First-principles data

We ran DFT-PBEsol on the band of the Al-Cl stretch of Cl bonded to Al (mixed with the Zn-O stretch of O bonded to Al and two Zn; one mode per cell) at the reacting site after the step O-H* + O-AlCl2* → (O)2AlCl* + HCl (earlier: AlCl3 monomer binds at O-H and loses Cl as HCl) on amorphous InGaZnO4 with 6.9 OH per nm² (1.2 nm² cell) (remark: one small patch, and a learned potential made the glass; other bonds also changed, which the equation doesn't show; the product may have lower forms) and found that its average length of the bonds undergoing the stretching vibration is 2.168 Å.
When the band of the O-H stretch of OH bonded to Hf and Si (one mode per cell) at the reacting site before the step Hf-O-H* + SiMe3(NMe2) → Hf-O-SiMe3* + HNMe2 (earlier: HfCl4 binds at O-H and loses Cl as HCl, then H2O replaces the grafted group's Cl with OH, releasing HCl (three times)) on α-cristobalite SiO2(101) with 4.9 single silanols per nm² (1.6 nm² cell) is calculated with r2SCAN+rVV10, the average length of the bonds undergoing the stretching vibration is 0.969 Å and the k$_∥$ (Cartesian, interatomic, along the bond) is 46.2 eV/Å².
We ran rev-vdW-DF2 on the band of the Si-N stretch of NH2 bonded to Hf and Si (the lower in wavenumber of 2 such; one mode per cell) at the reacting site after the step N-H* + N-Hf(NH2)3* → (N)2Hf(NH2)2* + NH3 (earlier: HfCl4 binds at N-H and loses Cl as HCl, then NH3 replaces the grafted group's Cl with NH2, releasing HCl (three times)) on β-Si$_3$N$_4$(0001) (NH$_2$: 6.0 nm⁻², NH: 6.0 nm⁻²) (simulation cell of 1.5 nm²) (remark: the product may have lower forms) and found that its average length of the bonds undergoing the stretching vibration is 1.794 Å.
We ran DFT-PBEsol on the band of the O-H stretch of weakly hydrogen-bonded OH bonded to three La (the higher in wavenumber of 2 such; one mode per cell) at the reacting site before the step O-HfCl3* + H2O → O-HfCl2(OH)* + HCl (earlier: HfCl4 binds at O-H and loses Cl as HCl) on hydroxylated (0001) surface of hexagonal La$_2$O$_3$ with 10.0 OH groups per square nanometer (simulation cell of 1.2 nm²) (remark: one of several forms of this termination) and found that its average length of the bonds undergoing the stretching vibration is 0.978 Å.
We ran rev-vdW-DF2 on the band of the symmetric B-H stretch of BH2 bonded to Si and Sn (one mode per cell) at the reacting site after the step BH3(g) → BH2* + H* (at the two atoms of one dimer (bare Si and bare Sn)) on clean Si(001)-2×1 (2.4 nm² cell) (remark: the product may have lower forms) and found that its average length of the bonds undergoing the stretching vibration is 1.208 Å.
We ran DFT-PBEsol on the band of the symmetric Mo-C stretch of CH bonded to two C and two Mo (mixed with the skeletal bend at CH bonded to two C and two Mo; Mo-C stretch of CH bonded to two C and Mo; one mode per cell) at the reacting site before the step C5H5* + H* → CpH (earlier: CpH dissociates at a bond to H) on adsorbate-free Mo(110) (simulation cell of 1.1 nm²) and found that its average length of the bonds undergoing the stretching vibration is 2.344 Å.
When the band of the Al-O stretch of OH bonded to two Al (2 modes per cell) at the reacting site after the step O-SiMe3* + ZnEt2 → O-ZnEt* + SiMe3Et (earlier: SiMe3(NMe2) binds at O-H and loses NMe2 as HNMe2) on hydroxylated α-Al$_2$O$_3$(0001) (15.3 bridging OH/nm²) (simulation cell of 1.4 nm²) is calculated with rev-vdW-DF2 (remark: the product may have lower forms), the average length of the bonds undergoing the stretching vibration is 1.831 Å.
When the band of the C-H stretch of CH2 bonded to C and Ga (the lower in wavenumber of 2 such; one mode per cell) at the reacting site after the step O-H* + GaEt3 → O-GaEt2* + C2H6 on ($\bar{1}$11) facet of monoclinic HfO$_2$ hydroxylated to 2.3 terminal and 2.3 bridging OH sites per nm² (simulation cell of 1.3 nm²) is calculated with DFT-PBEsol (remark: the product may have lower forms), the average length of the bonds undergoing the stretching vibration is 1.113 Å.
We ran r2SCAN+rVV10 on the band of the antisymmetric Ru-C stretch of CH bonded to two C and Ru (mixed with the symmetric Ir-C stretch of CH bonded to two C and Ir; skeletal bend at CH bonded to two C and Ru; 2 modes per cell) at the reacting site after the step RuCp2 → Ru(C5H5)* + C5H5* on Ir(111), with a quarter layer of O in fcc hollows (2×2) (1.0 nm² cell) (remark: the product may have lower forms) and found that its average length of the bonds undergoing the stretching vibration is 2.192 Å, its k$_∥$ (Cartesian, interatomic, along the bond) is 5.4 eV/Å² and its assigned motion's contribution to the vibrational band is 35 %.
We ran r2SCAN+rVV10 on the band of the C-H stretch of CH bonded to two C and two Ru (one mode per cell) at the reacting site after the step RuCp2 → Ru(C5H5)* + C5H5* on adsorbate-free Ru(0001) (simulation cell of 1.0 nm²) (remark: the product may have lower forms) and found that its average length of the bonds undergoing the stretching vibration is 1.088 Å and its k$_∥$ (Cartesian, interatomic, along the bond) is 31.7 eV/Å².
When the band of the C-O stretch of O bonded to C and W (mixed with the umbrella of CH3 bonded to C; the lower in wavenumber of 2 such; 2 modes per cell) at the reacting site after the step Ru(dmbd)(CO)3 → Ru(dmbd)(CO)2* + CO* (dmbd = 2,3-dimethylbutadiene) on bare W(110) (1.1 nm² cell) is calculated with DFT-PBEsol (remark: the product may have lower forms), the average length of the bonds undergoing the stretching vibration is 1.274 Å.
We ran DFT-PBEsol on the band of the N-H stretch of hydrogen-bonded NH bonded to three Al (one mode per cell) at the reacting site before the step N-H* + N-Hf(NH2)3* → (N)2Hf(NH2)2* + NH3 (earlier: HfCl4 binds at N-H and loses Cl as HCl, then NH3 replaces the grafted group's Cl with NH2, releasing HCl (three times)) on AlN(10$\bar{1}$0) fully covered with Al–NH$_2$ and N–H groups (one adsorbate per top-layer Al or N) (simulation cell of 0.9 nm²) (remark: another conformer than in r2SCAN+rVV10) and found that its average length of the bonds undergoing the stretching vibration is 1.056 Å.